Computed values

According to HSE06, F on O's site next to interstitial F in bixbyite In2O3 in Ia-3 (charge +1, spin 1/2, about C1 symmetry, nucleus: In with 6 O at 2.09 to 2.22 Å, 2.09 Å from the atom with the most spin) (remark: the isotropic part lacks core polarization) has a principal ¹¹⁵In hyperfine value (smallest in size) of -283 MHz, a principal ¹¹⁵In hyperfine value (middle in size) of -295 MHz and a principal ¹¹⁵In hyperfine value (largest in size) of -307 MHz. According to HSE06, a missing Ga atom in ZnGaInO<sub>4</sub> in #10 (Ga and Zn ordered in rows, charge 0, spin 1/2, about C1 symmetry, nucleus: In with 6 O at 2.12 to 2.34 Å, 2.34 Å from the atom with the most spin) (remark: the state is in doubt; the isotropic part lacks core polarization) has a principal ¹¹⁵In hyperfine value (smallest in size) of -21.6 MHz, a principal ¹¹⁵In hyperfine value (middle in size) of -47.3 MHz and a principal ¹¹⁵In hyperfine value (largest in size) of -48.5 MHz.